At the HSE06 + spin-orbit coupling level, electrons in BaSn2S3 (P21/m) shows an absolute Seebeck coefficient S(T = 600 K) at doping level N = 1e+18 cm⁻³ of -573 μV K⁻¹, an absolute Seebeck coefficient S(T = 600 K) at doping level N = 1e+19 cm⁻³ of -374 μV K⁻¹, an absolute Seebeck coefficient S(T = 600 K) at doping level N = 1e+20 cm⁻³ of -178 μV K⁻¹ and an absolute Seebeck coefficient S(T = 600 K) at doping level N = 1e+21 cm⁻³ of -43 μV K⁻¹.